the aqueous cleavage of the Si-C bond of Si(OH)3-CH2NH2 (a cluster model of a low-k film, as made or after a plasma) by HF (3 additional explicit water molecules, 1 M etchant, associative mechanism) was studied in ωB97M-V/SMD//B3LYP-D4 (remark: this method missed its lab check; the change with temperature is unreliable), where its Gibbs energy of activation at 80 °C taken as the largest increase from the reactants or any preceding minimum equals 110.3 kJ/mol and its log10 of the Eyring rate constant per bond (s⁻¹) at 80 °C and 1 M etchant equals -3.4. Within ωB97M-V/SMD//B3LYP-D4, the aqueous cleavage of the B-F bond of [BF3-F]⁻ by OH⁻ (3 further explicit waters, etchant at 1 mol/L, direct path with no adduct) (remark: this method missed its lab check; the change with temperature is unreliable; continuum solvation is poor at so high a charge) is found to have a Gibbs energy of activation at 80 °C taken as the largest increase from the reactants or any preceding minimum of 198.5 kJ/mol and a log10 of the Eyring rate constant per bond (s⁻¹) at 80 °C and 1 M etchant of -16.5. the aqueous cleavage of the Si-O bond of Si(OH)-O at a corner of the cube Si8O12, whose other corners bear H (a cluster model of SiO2) by HF (3 additional explicit water molecules, 1 M etchant, associative mechanism) was studied in ωB97M-V/SMD//B3LYP-D4 (remark: this method missed its lab check; the change with temperature is unreliable), where its Gibbs energy of activation at 80 °C taken as the largest increase from the reactants or any preceding minimum equals 70.3 kJ/mol and its log10 of the Eyring rate constant per bond (s⁻¹) at 80 °C and 1 M etchant equals 2.5. Si-H bond cleavage in Si(GeH3)(SiH3)2-H (a cluster model of SiGe) by F⁻ in aqueous solution (3 additional explicit water molecules, 1 M etchant, associative mechanism) was studied in ωB97M-V/SMD//B3LYP-D4 (remark: this method missed its lab check; the change with temperature is unreliable), where its Gibbs energy of activation at 80 °C taken as the largest increase from the reactants or any preceding minimum equals 141.4 kJ/mol and its log10 of the Eyring rate constant per bond (s⁻¹) at 80 °C and 1 M etchant equals -8.0. the aqueous cleavage of the Si-O bond of SiF3-OSi(CH3)3 (a cluster model of a silylated oxide or low-k film) by F⁻ (3 additional explicit water molecules, 1 M etchant, associative mechanism) was studied in ωB97M-V/SMD//B3LYP-D4 (remark: this method missed its lab check; the change with temperature is unreliable), where its Gibbs energy of activation at 80 °C taken as the largest increase from the reactants or any preceding minimum equals 50.3 kJ/mol and its log10 of the Eyring rate constant per bond (s⁻¹) at 80 °C and 1 M etchant equals 5.4. aqueous Si-Ge scission with F⁻ as the etching species (SiH2(GeH3)-GeH3 cluster for SiGe) (3 additional explicit water molecules, 1 M etchant, associative mechanism) was studied in ωB97M-V/SMD//B3LYP-D4 (remark: this method missed its lab check; the change with temperature is unreliable; ωB97M-V's barriers for Ge and SiGe are far above those from measured etch rates), where its Gibbs energy of activation at 80 °C taken as the largest increase from the reactants or any preceding minimum equals 87.8 kJ/mol and its log10 of the Eyring rate constant per bond (s⁻¹) at 80 °C and 1 M etchant equals -0.1. rupture of the silicon–oxygen bond of the low-k organosilicate model compound Si(CH3)2F-OSiH3 by HF in an aqueous medium (3 additional explicit water molecules, 1 M etchant, associative mechanism) was studied in ωB97M-V/SMD//B3LYP-D4 (remark: this method missed its lab check; the change with temperature is unreliable), where its Gibbs energy of activation at 80 °C taken as the largest increase from the reactants or any preceding minimum equals 78.3 kJ/mol and its log10 of the Eyring rate constant per bond (s⁻¹) at 80 °C and 1 M etchant equals 1.3. Within ωB97M-V/SMD//B3LYP-D4, the reaction in which H2SO5 oxidizes the Si-Si bond of the silicon model cluster SiH(SiH3)2-SiH3 in water (3 extra waters included explicitly, relative to the preassociated etchant at 1 M, single-step oxidation path) (remark: this method missed its lab check; the change with temperature is unreliable; probably too high, as this functional overestimates saddles with a long O-O bond) is found to have a Gibbs energy of activation at 80 °C taken as the largest increase from the reactants or any preceding minimum of 145.5 kJ/mol, a log10 of the reaction rate per bond in 1/s from the Eyring equation at 80 °C with the preassociated etchant complex at 1 M of -8.7, a Gibbs energy of activation at 130 °C taken as the largest increase from the reactants or any preceding minimum of 154.2 kJ/mol and a log10 of the reaction rate per bond in 1/s from the Eyring equation at 130 °C with the preassociated etchant complex at 1 M of -7.1. Within ωB97M-V/SMD//B3LYP-D4, SiH(SiH3)2-H + F⁻ (aqueous Si-H cleavage, Si cluster model) (3 additional explicit water molecules, 1 M etchant, associative mechanism) (remark: this method missed its lab check; the change with temperature is unreliable) is found to have a Gibbs energy of activation at 80 °C taken as the largest increase from the reactants or any preceding minimum of 127.2 kJ/mol and a log10 of the Eyring rate constant per bond (s⁻¹) at 80 °C and 1 M etchant of -5.9. the reaction in which H2O2 oxidizes the Si-Si bond of the silicon model cluster SiH(OH)2-SiH3 in water (multistep oxidation in 1 M etchant with 3 extra explicit solvent waters) was studied in ωB97M-V/SMD//B3LYP-D4 (remark: this method missed its lab check; the change with temperature is unreliable), where its Gibbs energy of activation at 80 °C taken as the largest increase from the reactants or any preceding minimum equals 109.9 kJ/mol and its log10 of the Eyring rate constant per bond (s⁻¹) at 80 °C and 1 M etchant equals -3.4. Within ωB97M-V/SMD//B3LYP-D4, the rupture of the Si–N linkage of Si(NH2)3–NHSiF3 (a molecular model of silicon nitride) by HF and H3O⁺ acting together in water (associative route in 1 M pre-associated etchant with 3 extra explicit solvent waters) (remark: this method missed its lab check; the change with temperature is unreliable; probably overstates the barrier, as another protonated group would leave first; ωB97M-V's Si-N barriers are far below those from measured etch rates) is found to have a Gibbs energy of activation at 80 °C taken as the largest increase from the reactants or any preceding minimum of 93.7 kJ/mol and a log10 of the reaction rate per bond in 1/s from the Eyring equation at 80 °C with the preassociated etchant complex at 1 M of -1.0. Si–C bond cleavage by aqueous F⁻ in the low-k organosilicate cluster model Si(CH3)3-CH3 (direct mechanism with no adduct intermediate, 3 additional explicit waters, etchant concentration 1 mol/L) was studied in ωB97M-V/SMD//B3LYP-D4 (remark: this method missed its lab check; the change with temperature is unreliable; B3LYP-D4 and ωB97M-V disagree, so the saddle may be misplaced), where its Gibbs energy of activation at 80 °C taken as the largest increase from the reactants or any preceding minimum equals 204.5 kJ/mol and its log10 of the Eyring rate constant per bond (s⁻¹) at 80 °C and 1 M etchant equals -17.4. Within ωB97M-V/SMD//B3LYP-D4, aqueous-phase silicon–nitrogen bond scission by two HF in silicon nitride modeled as the SiF3-NHSiH3 cluster (associative route in 1 M pre-associated etchant with 3 extra explicit solvent waters) (remark: this method missed its lab check; the change with temperature is unreliable; rough, as its top isn't a saddle; ωB97M-V's Si-N barriers are far below those from measured etch rates) is found to have a Gibbs energy of activation at 80 °C taken as the largest increase from the reactants or any preceding minimum of 41.7 kJ/mol and a log10 of the reaction rate per bond in 1/s from the Eyring equation at 80 °C with the preassociated etchant complex at 1 M of 6.7. Within ωB97M-V/SMD//B3LYP-D4, the Zr-N bond-breaking reaction in wet etching of an oxidized zirconium nitride surface (modeled as the cluster ZrF3-NHZr(OH)3) by aqueous HCl (3 extra explicit H2O, [preassociated etchant] = 1 M, via initial coordination of the entering group to the metal) (remark: this method missed its lab check; the change with temperature is unreliable; the metal has fewer neighbors than in many solids, so may react far more easily than its film; the metal may hold too few waters; ωB97M-V's barriers on metals are below measured ones; forms with a further bridge, which can be much lower, were left out) is found to have a Gibbs energy of activation at 80 °C taken as the largest increase from the reactants or any preceding minimum of 63.4 kJ/mol and a log10 of the reaction rate per bond in 1/s from the Eyring equation at 80 °C with the preassociated etchant complex at 1 M of 3.5. Within ωB97M-V/SMD//B3LYP-D4, the rupture of the Si–N linkage of Si(NHSiH3)(NH2)2–NHSiH3 (a molecular model of silicon nitride) by HF and H3O⁺ acting together in water (associative route in 1 M pre-associated etchant with 3 extra explicit solvent waters) (remark: this method missed its lab check; the change with temperature is unreliable; probably overstates the barrier, as another protonated group would leave first; ωB97M-V's Si-N barriers are far below those from measured etch rates) is found to have a Gibbs energy of activation at 80 °C taken as the largest increase from the reactants or any preceding minimum of 56.9 kJ/mol and a log10 of the reaction rate per bond in 1/s from the Eyring equation at 80 °C with the preassociated etchant complex at 1 M of 4.4. the breaking of the Ti-O bond in a cluster model of TiO2, Ti(OH)3-OTi(OH)3, on reaction with OH⁻ in the aqueous phase (reactants plus 3 explicit H2O, etchant conc. 1 M, hydrolysis route) was studied in ωB97M-V/SMD//B3LYP-D4 (remark: this method missed its lab check; the change with temperature is unreliable; the metal has fewer neighbors than in many solids, so may react far more easily than its film; the metal may hold too few waters; ωB97M-V's barriers on metals are below measured ones; forms with a further bridge, which can be much lower, were left out), where its Gibbs energy of activation at 80 °C taken as the largest increase from the reactants or any preceding minimum equals 36.8 kJ/mol and its log10 of the Eyring rate constant per bond (s⁻¹) at 80 °C and 1 M etchant equals 7.4. breaking of the Si–O bond in the SiO2 model compound Si(OH)3-OSi(OH)3 by HF combined with H3PO4 under aqueous conditions (associative route in 1 M pre-associated etchant with 3 extra explicit solvent waters) was studied in ωB97M-V/SMD//B3LYP-D4 (remark: this method missed its lab check; the change with temperature is unreliable), where its Gibbs energy of activation at 80 °C taken as the largest increase from the reactants or any preceding minimum equals 73.4 kJ/mol, its log10 of the reaction rate per bond in 1/s from the Eyring equation at 80 °C with the preassociated etchant complex at 1 M equals 2.0, its Gibbs energy of activation at 160 °C taken as the largest increase from the reactants or any preceding minimum equals 93.4 kJ/mol and its log10 of the reaction rate per bond in 1/s from the Eyring equation at 160 °C with the preassociated etchant complex at 1 M equals 1.7. Within ωB97M-V/SMD//B3LYP-D4, the reaction in which peracetic acid oxidizes the Ge–Sn bond of the GeSn model cluster Ge(OH)3–SnH3 in water (multistep oxidation in 1 M etchant with 3 extra explicit solvent waters) (remark: this method missed its lab check; the change with temperature is unreliable; B3LYP-D4 and ωB97M-V disagree, so the saddle may be misplaced) is found to have a Gibbs energy of activation at 80 °C taken as the largest increase from the reactants or any preceding minimum of 108.4 kJ/mol and a log10 of the Eyring rate constant per bond (s⁻¹) at 80 °C and 1 M etchant of -3.2. Y–O bond cleavage by HF in the yttrium silicate cluster model Y(OH)2(H2O)-OSi(OH)3 in aqueous solution (3 added explicit waters, c(etchant) = 1 mol/L, via initial addition of the new group to the metal) was studied in ωB97M-V/SMD//B3LYP-D4 (remark: this method missed its lab check; the change with temperature is unreliable; the metal has fewer neighbors than in many solids, so may react far more easily than its film; the metal may hold too few waters; ωB97M-V's barriers on metals are below measured ones; forms with a further bridge, which can be much lower, were left out), where its Gibbs energy of activation at 80 °C taken as the largest increase from the reactants or any preceding minimum equals 47.7 kJ/mol and its log10 of the Eyring rate constant per bond (s⁻¹) at 80 °C and 1 M etchant equals 5.8. the aqueous cleavage of the Si-O bond of SiF3-OSO2OH (a cluster model of SiO2 in sulfuric acid) by H3PO4 (3 additional explicit water molecules, 1 M etchant, associative mechanism) was studied in ωB97M-V/SMD//B3LYP-D4 (remark: this method missed its lab check; the change with temperature is unreliable), where its Gibbs energy of activation at 80 °C taken as the largest increase from the reactants or any preceding minimum equals 36.5 kJ/mol, its log10 of the Eyring rate constant per bond (s⁻¹) at 80 °C and 1 M etchant equals 7.5, its Gibbs energy of activation at 160 °C taken as the largest increase from the reactants or any preceding minimum equals 35.5 kJ/mol and its log10 of the Eyring rate constant per bond (s⁻¹) at 160 °C and 1 M etchant equals 8.7. Within ωB97M-V/SMD//B3LYP-D4, the aqueous cleavage of the Ge-O bond of Ge(GeH3)3-OGeH3 (a cluster model of germanium's native oxide) by OH⁻ (3 further explicit waters, etchant at 1 mol/L, associative path) (remark: this method missed its lab check; the change with temperature is unreliable; rough, as its top isn't a saddle) is found to have a Gibbs energy of activation at 80 °C taken as the largest increase from the reactants or any preceding minimum of 45.3 kJ/mol and a log10 of the Eyring rate constant per bond (s⁻¹) at 80 °C and 1 M etchant of 6.2. Si-Si oxidation in Si(OH)3-SiH3 (Si cluster model) by aqueous H2O2 + NH3 (+3 explicit H2O, [preassociated etchant] = 1 M, stepwise oxidation) was studied in ωB97M-V/SMD//B3LYP-D4 (remark: this method missed its lab check; the change with temperature is unreliable), where its Gibbs energy of activation at 80 °C taken as the largest increase from the reactants or any preceding minimum equals 67.1 kJ/mol and its log10 of the reaction rate per bond in 1/s from the Eyring equation at 80 °C with the preassociated etchant complex at 1 M equals 2.9. Within ωB97M-V/SMD//B3LYP-D4, the aqueous cleavage of the Si-O bond of Si(OH)3-OSn(OH)3 (a cluster model of a silicate of Sn) by OH⁻ (3 further explicit waters, etchant at 1 mol/L, associative path) (remark: this method missed its lab check; the change with temperature is unreliable; the metal has fewer neighbors than in many solids, so may react far more easily than its film; the metal may hold too few waters; forms with a further bridge, which can be much lower, were left out) is found to have a Gibbs energy of activation at 80 °C taken as the largest increase from the reactants or any preceding minimum of 99.3 kJ/mol and a log10 of the Eyring rate constant per bond (s⁻¹) at 80 °C and 1 M etchant of -1.8. Si-Si bond oxidation in an aqueous medium with HO2⁻ as the oxidant (silicon represented by a Si(OH)3-SiH3 cluster) (multistep oxidation in 1 M etchant with 3 extra explicit solvent waters) was studied in ωB97M-V/SMD//B3LYP-D4 (remark: this method missed its lab check; the change with temperature is unreliable), where its Gibbs energy of activation at 80 °C taken as the largest increase from the reactants or any preceding minimum equals 32.0 kJ/mol and its log10 of the Eyring rate constant per bond (s⁻¹) at 80 °C and 1 M etchant equals 8.1. HF-mediated Si–Ge bond scission in the SiGe model cluster Si(GeH3)2(OH)-GeH3 in water (3 additional explicit water molecules, 1 M etchant, associative mechanism) was studied in ωB97M-V/SMD//B3LYP-D4 (remark: this method missed its lab check; the change with temperature is unreliable; ωB97M-V's barriers for Ge and SiGe are far above those from measured etch rates), where its Gibbs energy of activation at 80 °C taken as the largest increase from the reactants or any preceding minimum equals 82.0 kJ/mol and its log10 of the Eyring rate constant per bond (s⁻¹) at 80 °C and 1 M etchant equals 0.7. the aqueous oxidation of the Si-H bond of Si(SiH3)3-H (a cluster model of silicon) by H2O2 (3 further explicit waters, etchant at 1 mol/L, multistep oxidation) was studied in ωB97M-V/SMD//B3LYP-D4 (remark: this method missed its lab check; the change with temperature is unreliable), where its Gibbs energy of activation at 80 °C taken as the largest increase from the reactants or any preceding minimum equals 161.6 kJ/mol and its log10 of the Eyring rate constant per bond (s⁻¹) at 80 °C and 1 M etchant equals -11.0. Within ωB97M-V/SMD//B3LYP-D4, the aqueous cleavage of the Si-C bond of Si(OH)3-CH=CH2 (a cluster model of a low-k film, as made or after a plasma) by OH⁻ (3 additional explicit water molecules, 1 M etchant, associative mechanism) (remark: this method missed its lab check; the change with temperature is unreliable; B3LYP-D4 and ωB97M-V disagree, so the saddle may be misplaced) is found to have a Gibbs energy of activation at 80 °C taken as the largest increase from the reactants or any preceding minimum of 110.2 kJ/mol and a log10 of the Eyring rate constant per bond (s⁻¹) at 80 °C and 1 M etchant of -3.4. the Si(OH)F2-OSiH3 + OH⁻ + N(CH3)4⁺ reaction (aqueous, Si-O cleavage, SiO2 cluster model) (associative route in 1 M pre-associated etchant with 3 extra explicit solvent waters) was studied in ωB97M-V/SMD//B3LYP-D4 (remark: this method missed its lab check; the change with temperature is unreliable), where its Gibbs energy of activation at 80 °C taken as the largest increase from the reactants or any preceding minimum equals 60.0 kJ/mol and its log10 of the reaction rate per bond in 1/s from the Eyring equation at 80 °C with the preassociated etchant complex at 1 M equals 4.0. Within ωB97M-V/SMD//B3LYP-D4, Si–N bond cleavage by OH⁻ at Si(OH)2-NH in the Si(OH)2NH(SiH2NH)3 ring (silicon nitride cluster model) in aqueous solution (3 additional explicit water molecules, 1 M etchant, associative mechanism) (remark: this method missed its lab check; the change with temperature is unreliable; ωB97M-V's Si-N barriers are far below those from measured etch rates) is found to have a Gibbs energy of activation at 80 °C taken as the largest increase from the reactants or any preceding minimum of 69.6 kJ/mol and a log10 of the Eyring rate constant per bond (s⁻¹) at 80 °C and 1 M etchant of 2.6. Ta–O bond scission in TaO(OH)2-OTaO(OH)2, a molecular model of Ta2O5, via acidic hydrolysis with H3O⁺ in water (reactants plus 2 explicit H2O, etchant conc. 1 M, hydrolysis route) was studied in ωB97M-V/SMD//B3LYP-D4 (remark: this method missed its lab check; the change with temperature is unreliable; the metal has fewer neighbors than in many solids, so may react far more easily than its film; the metal may hold too few waters; ωB97M-V's barriers on metals are below measured ones; forms with a further bridge, which can be much lower, were left out), where its Gibbs energy of activation at 80 °C taken as the largest increase from the reactants or any preceding minimum equals 69.8 kJ/mol, its log10 of the Eyring rate constant per bond (s⁻¹) at 80 °C and 1 M etchant equals 2.5, its Gibbs energy of activation at 160 °C taken as the largest increase from the reactants or any preceding minimum equals 71.8 kJ/mol and its log10 of the Eyring rate constant per bond (s⁻¹) at 160 °C and 1 M etchant equals 4.3. Within ωB97M-V/SMD//B3LYP-D4, the aqueous cleavage of the Si-Si bond of SiH2(OH)-SiH2CH3 (a cluster model of carbon-doped silicon) by HF2⁻ (3 further explicit waters, etchant at 1 mol/L, associative path) (remark: this method missed its lab check; the change with temperature is unreliable) is found to have a Gibbs energy of activation at 80 °C taken as the largest increase from the reactants or any preceding minimum of 100.3 kJ/mol and a log10 of the Eyring rate constant per bond (s⁻¹) at 80 °C and 1 M etchant of -2.0. Within ωB97M-V/SMD//B3LYP-D4, the aqueous reaction of water with SiF3-NHSiH3 (a model cluster for silicon nitride) that breaks the Si–N bond with the help of H2PO4⁻ (3 additional explicit water molecules, 1 M etchant, associative mechanism) (remark: this method missed its lab check; the change with temperature is unreliable; ωB97M-V's Si-N barriers are far below those from measured etch rates) is found to have a Gibbs energy of activation at 80 °C taken as the largest increase from the reactants or any preceding minimum of 48.2 kJ/mol, a log10 of the Eyring rate constant per bond (s⁻¹) at 80 °C and 1 M etchant of 5.7, a Gibbs energy of activation at 160 °C taken as the largest increase from the reactants or any preceding minimum of 50.0 kJ/mol and a log10 of the Eyring rate constant per bond (s⁻¹) at 160 °C and 1 M etchant of 6.9.